Simulation summary

| crystal | symmetry | system | theory | remark | result |
|---|---|---|---|---|---|
| amorphous SiO2 with 4.1 OH per nm², carrying the product of O-H* + RuCpEt(CO)2 → O-Ru(C5H5)(CO)2* + C2H6 | - | H2 adsorbed, 1.45 nm² cell | rev-vdW-DF2//r2SCAN+rVV10 | not checked against measurements; one patch of a glass that a learned potential made; the precursor's own reaction is doubtful; the slab has a lower form | molecular E_ads, negative for exothermic adsorption -0.09 eV |
| underdense amorphous InGaZnO4 of density 5.24 g/cm³ | - | O atom (bonded to 2 In, 1 Ga and 1 Zn at 2.05 to 2.18 Å), defect-free, quenched sample 6 | r2SCAN meta-GGA | such values missed their lab check; a learned potential made the glass | ¹⁷O NMR quadrupolar coupling parameter C_Q -1.97 MHz; quadrupole asymmetry parameter η 0.88 |
| thermal ALD of IrSi on Si-terminated IrSi(011) (axes b < a < c) from IrCp(CO)2, then SiHCl3, then H2 | - | doses: 10 Pa for 2 s then 100 Pa for 10 s then 100 Pa for 10 s, with 5 s purges | a mean-field microkinetic model on rev-vdW-DF2 (worse than guessing on published processes) | this model missed its lab check; growth from the precursor alone may be false; the precursor already loosens a ligand as it lands; the model has no sink for the precursor's carbon, so any that stays limits growth; some by-products' volatility is assumed; no growth of IrSi; that may be false, as this functional puts deposition too far uphill; not yet steady | net areal density of Ir atoms added per cycle at 200 °C 0.00 atoms/nm²; net areal density of Si atoms added per cycle at 200 °C 0.031 atoms/nm² |
| bare Cu2O(111) | - | ordered monolayer of the thiol C6H5F9S (R-SH → RS* + H*, R = 1H,1H,2H,2H-perfluorohexyl, H* on a surface anion), 3.23 molecules per nm², 1 per cell | optB88-vdW on rev-vdW-DF2 geometries | not checked against measurements; a non-stoichiometric surface may be more stable; includes a rearrangement of the surface | grafting energy per molecule from the vapour onto the ungrafted surface (favourable when negative) -2.47 eV |
| cubic RuAl | Pm-3m | chlorine trapped by the aluminum vacancy, Cl next to 8 Ru and 6 Al | r2SCAN meta-GGA | - | shortest Cl-Ru interatomic distance 2.42 Å; shortest Cl-Al interatomic distance 3.10 Å; Cl–vacancy distance (vacancy on the nearest ideal Al site) 0.00 Å |
| H/Ge(111) at a coverage of one H on every top-layer Ge atom | - | etch step (*Ge)SiI3 + HF(g) + H2O(g) → *GeH + H2O(g) + SiI3F(g) (HF breaking the last Si-Ge back bond, with H2O as the proton's relay), 1.25 nm² cell | RPBE//r2SCAN+rVV10 | not checked against measurements | pre-reaction coadsorption energy of the two molecules (negative values indicate binding) -0.27 eV; relative energy of the separated products (separated reactants = 0) -1.33 eV; reaction energy before product desorption (relative to isolated reactants) -0.98 eV; desorption energy E_des of both gas-phase products -0.34 eV |
| surface reaction SiH3CH3(a) → CH3(a) + SiH3(a) over Si-terminated PtSi(011) (axes b < a < c) | - | - | rev-vdW-DF2 | this method missed its lab check | activation barrier relative to the adsorbed reactant 1.23 eV; transition-state level on the energy profile, with the gas-phase reactant as zero 0.92 eV |
| unsupported 8-cation-layer HfO2 (100) slab cleaved from the tetragonal P42/nmc phase | - | indexed on a 3.6 × 3.6 × 5.2 Å cell, 1×2 cell, bare | r2SCAN+rVV10 | not checked against measurements; it may have no barrier to the lower form; only metastable | surface energy per unit area (mean of both faces) 1.92 J/m^2; excess energy over the monoclinic bulk crystal (space group P21/c) 679.4 meV per cation; energy relative to the most stable structure found for this film 80 meV per cation; vacuum-level difference ΔE_vac between the two sides (absolute value) 0.47 eV |
| dissociative attachment process e + MgBr2 → Br⁻ + MgBr in the gas phase | - | - | CCSD(T)//ωB97X-D3(BJ) | not checked against measurements | thermochemical reaction threshold ΔE(0 K) 0.84 eV |
| alpha-GaN | - | Fe interstitial, charge +3, spin 5/2, about C3v symmetry, nucleus: Ga with 4 N at 1.93 to 2.02 Å, 4.21 Å from the atom with the most spin, mean of 3 alike | DD-PBE0 on HSE06 geometries | - | nuclear quadrupole coupling constant (NQCC) of gallium-69 22.9 MHz; spin-up minus spin-down electron count in the atom's Voronoi cell 0.006 electrons |
| monoclinic Ir2Al9 | P21/c | - | RPBE//rev-vdW-DF2 | - | heat of formation -0.51 eV/atom |
| amorphous HfO2/monolayer MoS2 stack | - | O atom (bonded to 1 H at 0.96 Å and 3 Hf at 2.17 to 2.61 Å; 1.3 Å into the amorphous HfO2 from the interface) in a stack | r2SCAN ΔSCF on HSE06+D3(BJ) geometries | atoms' shifts narrowly missed their lab check; one small model of the interface | O 1s binding energy shift relative to the average inside the amorphous HfO2 1.21 eV |